Simulation summary

| Compound | Space group | System | Theory | Result |
|---|---|---|---|---|
| (110)-oriented GaMn2W surface | P4/mmm, #123 | d_slab = 8.4 Å | DFT (PBEsol) | mean nearest-neighbour distance 2.468 angstrom; slab thickness between the outermost nuclei 7.063 angstrom; minimum nearest-neighbour distance 2.433 angstrom |
| (11-20)-oriented Ga2Ni2ScLa surface | P-3m1, #164 | d_slab = 8.5 Å | r2SCAN meta-GGA | mean nearest-neighbour distance 2.553 angstrom; slab thickness between the outermost nuclei 6.491 angstrom; minimum nearest-neighbour distance 2.357 angstrom |
| (010)-oriented SnCuZr surface | Pnma, #62 | d_slab = 4.3 Å | r2SCAN meta-GGA | mean nearest-neighbour distance 2.684 angstrom; slab thickness between the outermost nuclei 2.866 angstrom; minimum nearest-neighbour distance 2.663 angstrom |
| (010)-oriented AlZn2Ba2 surface | C2/m, #12 | d_slab = 7.4 Å | r2SCAN meta-GGA | mean nearest-neighbour distance 2.824 angstrom; slab thickness between the outermost nuclei 8.145 angstrom; minimum nearest-neighbour distance 2.413 angstrom |
| MgSc6Ir5 | Immm | (001) surface, 20.6 Å film | r2SCAN meta-GGA | mean nearest-neighbour distance 2.752 angstrom; slab thickness between the outermost nuclei 18.84 angstrom; minimum nearest-neighbour distance 2.640 angstrom |
| (100)-oriented CrMo3C4 surface | Imm2, #44 | d_slab = 4.3 Å | r2SCAN meta-GGA | mean nearest-neighbour distance 2.016 angstrom; slab thickness between the outermost nuclei 2.725 angstrom; minimum nearest-neighbour distance 1.944 angstrom |
| (110)-oriented ZnScY2 surface | P4mm, #99 | d_slab = 12.1 Å | r2SCAN meta-GGA | mean nearest-neighbour distance 3.010 angstrom; slab thickness between the outermost nuclei 9.876 angstrom; minimum nearest-neighbour distance 2.759 angstrom |
| WPtNi | I4mm | (100) surface, 6.8 Å film | r2SCAN meta-GGA | mean nearest-neighbour distance 2.513 angstrom; slab thickness between the outermost nuclei 5.956 angstrom; minimum nearest-neighbour distance 2.350 angstrom |
| (100)-oriented PdCs2Te2 surface | Immm, #71 | d_slab = 6.1 Å | r2SCAN meta-GGA | mean nearest-neighbour distance 3.064 angstrom; slab thickness between the outermost nuclei 4.771 angstrom; minimum nearest-neighbour distance 2.591 angstrom |
| (101)-oriented Al2BaTe4 surface | P4/nbm, #125 | d_slab = 5.2 Å | HSE06 hybrid DFT | mean nearest-neighbour distance 2.741 angstrom; slab thickness between the outermost nuclei 3.596 angstrom; minimum nearest-neighbour distance 2.585 angstrom |
| Fr2ScInCl6 | Fm-3m | (110) surface, 15.4 Å film | HSE06 hybrid DFT | mean nearest-neighbour distance 2.766 angstrom; slab thickness between the outermost nuclei 14.65 angstrom; minimum nearest-neighbour distance 2.408 angstrom |
| IrAsTe | P21/c | (001) surface, 15.5 Å film | r2SCAN meta-GGA | mean nearest-neighbour distance 2.487 angstrom; slab thickness between the outermost nuclei 13.65 angstrom; minimum nearest-neighbour distance 2.360 angstrom |
| (010)-oriented Bi2Sr2O2S3 surface | C2/m, #12 | d_slab = 5.9 Å | HSE06 hybrid DFT | mean nearest-neighbour distance 2.367 angstrom; slab thickness between the outermost nuclei 4.688 angstrom; minimum nearest-neighbour distance 2.026 angstrom |
| (100)-oriented La7Sr surface | Immm, #71 | d_slab = 5.5 Å | r2SCAN meta-GGA | mean nearest-neighbour distance 3.585 angstrom; slab thickness between the outermost nuclei 4.227 angstrom; minimum nearest-neighbour distance 3.439 angstrom |
| (001)-oriented orthorhombic AgCsCl2 surface | - | d_slab = 8.3 Å | r2SCAN meta-GGA | mean nearest-neighbour distance 2.791 angstrom; slab thickness between the outermost nuclei 5.948 angstrom; minimum nearest-neighbour distance 2.516 angstrom |
| (001)-oriented scheelite-type VSmO4 surface | - | d_slab = 11.3 Å | DFT (PBEsol) | mean nearest-neighbour distance 1.820 angstrom; slab thickness between the outermost nuclei 10.26 angstrom; minimum nearest-neighbour distance 1.682 angstrom |
| (001)-oriented scheelite VHoO4 surface | - | d_slab = 5.5 Å | DFT (PBEsol) | mean nearest-neighbour distance 1.796 angstrom; slab thickness between the outermost nuclei 4.548 angstrom; minimum nearest-neighbour distance 1.682 angstrom |
| (100)-oriented In2La4O surface | I4/mmm, #139 | d_slab = 7.3 Å | r2SCAN meta-GGA | mean nearest-neighbour distance 2.866 angstrom; slab thickness between the outermost nuclei 5.487 angstrom; minimum nearest-neighbour distance 2.427 angstrom |
| (110)-oriented Rh5Ti4Mg surface | P4/mmm, #123 | d_slab = 6.6 Å | r2SCAN meta-GGA | mean nearest-neighbour distance 2.559 angstrom; slab thickness between the outermost nuclei 4.801 angstrom; minimum nearest-neighbour distance 2.435 angstrom |
| Ba2AuN | R-3m | (11-20) surface, 10.0 Å film | HSE06 hybrid DFT | mean nearest-neighbour distance 2.768 angstrom; slab thickness between the outermost nuclei 9.014 angstrom; minimum nearest-neighbour distance 2.478 angstrom |
| (100)-oriented Cs2TeCl4Br2 surface | I4/mmm, #139 | d_slab = 7.5 Å | HSE06 hybrid DFT | mean nearest-neighbour distance 2.821 angstrom; slab thickness between the outermost nuclei 7.296 angstrom; minimum nearest-neighbour distance 2.486 angstrom |
| ordered In0.25Ga0.75Se | P2/m, #10 | 2D form, 1L | HSE06+D3 | mean nearest-neighbour distance 2.480 angstrom; geometric thickness (center to center of the outermost atoms) 5.039 angstrom; lattice constant a 3.819 angstrom; cell parameter along the b axis 6.630 angstrom |
| (11-20)-oriented NiCaSi2 surface | P63/mmc, #194 | d_slab = 7.7 Å | r2SCAN meta-GGA | mean nearest-neighbour distance 2.466 angstrom; slab thickness between the outermost nuclei 5.986 angstrom; minimum nearest-neighbour distance 2.253 angstrom |
| ScFe4As2 | P42/mnm | (100) surface, 10.4 Å film | DFT (PBEsol) | mean nearest-neighbour distance 2.376 angstrom; slab thickness between the outermost nuclei 10.05 angstrom; minimum nearest-neighbour distance 2.278 angstrom |
| (110)-oriented WAs surface | I41md, #109 | d_slab = 7.1 Å | r2SCAN meta-GGA | mean nearest-neighbour distance 2.499 angstrom; slab thickness between the outermost nuclei 6.210 angstrom; minimum nearest-neighbour distance 2.428 angstrom |
| (100)-oriented GaCd2AgSe4 surface | I-42m, #121 | d_slab = 9.0 Å | HSE06 hybrid DFT | mean nearest-neighbour distance 2.466 angstrom; slab thickness between the outermost nuclei 9.366 angstrom; minimum nearest-neighbour distance 2.348 angstrom |
| (110)-oriented AlAg2Sc2 surface | Cmmm, #65 | d_slab = 8.4 Å | r2SCAN meta-GGA | mean nearest-neighbour distance 2.780 angstrom; slab thickness between the outermost nuclei 6.952 angstrom; minimum nearest-neighbour distance 2.681 angstrom |
| (110)-oriented Cu8Au surface | I4/mmm, #139 | d_slab = 10.9 Å | r2SCAN meta-GGA | mean nearest-neighbour distance 2.506 angstrom; slab thickness between the outermost nuclei 9.149 angstrom; minimum nearest-neighbour distance 2.479 angstrom |
| Y6AlSb2 | P-62m | (10-10) surface, 21.2 Å film | r2SCAN meta-GGA | mean nearest-neighbour distance 3.098 angstrom; slab thickness between the outermost nuclei 19.30 angstrom; minimum nearest-neighbour distance 3.006 angstrom |
| MnAsSe4 | C2/m, #12 | 2D form, 2L | rVV10 | mean nearest-neighbour distance 2.511 angstrom; geometric thickness (center to center of the outermost atoms) 8.898 angstrom; average layer-to-layer distance 5.904 angstrom |
| GaAl3BAs5 | Imm2 | (100) surface, 3.9 Å film | DFT (PBEsol) | mean nearest-neighbour distance 2.290 angstrom; slab thickness between the outermost nuclei 4.008 angstrom; minimum nearest-neighbour distance 1.994 angstrom |
| TiSe2 | P63/mmc, #194 | 2D form, 2L | r2SCAN+D3(BJ) | mean nearest-neighbour distance 2.558 angstrom; geometric thickness (center to center of the outermost atoms) 9.313 angstrom; average layer-to-layer distance 6.176 angstrom |